Computed values

compound, space group, system, theory, remark, result
HfZrTaS6 (hafnium zirconium tantalum sulfide), #149, "2D sheet, 1 layer", HSE12s, -, theoretical band gap 0.0 eV
As2HfP2Ti3, #156, "Se on the P site (next to 6 Ti), 1 in 8", PET-OMAD-S (machine-learned potential), -, substitution energy 0.5 eV
Ba3RhC3N3, P63/m, "(0001) surface, 11.5 Å film", HSE06 hybrid DFT, -, theoretical smallest direct gap 0.479 eV
UAu2Al2 intermetallic, #67, "(110) face, 4.3 Å film", HSE06 hybrid DFT, not the ground state, density of states within about 0.2 eV of the Fermi level 0.525 states/eV per atom; spin polarisation near the Fermi level -1.57 %
BeZn3S4, P-43m, -, DFT (PBEsol), -, static dielectric constant 9
AuPO4, C2/c, -, DFT (PBEsol), -, shear modulus (Hill average) 16.46 GPa; Young's modulus (Hill average) 41.65 GPa; Poisson's ratio (Hill average) 0.265; longitudinal speed of sound in a polycrystal 3.034 km/s; transverse speed of sound in a polycrystal 1.716 km/s; elastic Debye temperature 233.2 K
Co3PdNi intermetallic, #160, "Fe on the Co site (next to 9 Co and 3 Ni), 16.7% Fe", DFT (PBEsol), "doubtful: differences from other cells or methods may come from unequal k-meshes, smearings or other settings", net spin moment of the cell 12.88 μB
Ca2LaZn2Ga2, R-3m, "neutral Zn vacancy, 28-atom cell", r2SCAN meta-GGA, -, mean outward shift of the defect site's first shell of neighbours 0.075 Å; largest shift of a host atom 0.145 Å
Rb2CuTaS4 (rubidium copper tantalum sulfide), #70, "neutral missing Rb atom, 32-atom cell, from the pure elements", r2SCAN+D3(BJ)-ATM, doubtful: it includes the strain energy of another functional's geometry, formation energy 3.9 eV
NbMo intermetallic, #221, "(110) face, 9.0 Å film", PET-OMAD-S (machine-learned potential), -, surface energy 2.7 J/m2
Zr4AuAs (zirconium gold arsenide), #124, -, SevenNet-0 (machine-learned potential), without LO-TO splitting, highest zone-center phonon frequency 241 cm-1
CdK2O7P2, #15, -, DFT (PBEsol), -, formation energy -2.2 eV/atom